Computed values

Within r2SCAN+rVV10, FeTa$_{2}$S$_{6}$ (Cm, #8) is found to have an exfoliation energy (E$_{exf}$) of 21.97 meV/Å^2.
silver trifluoromethanesulfonate (R-3, #148) was studied in r2SCAN+rVV10, where its exfoliation energy (E$_{exf}$) equals 9.3 meV/Å^2.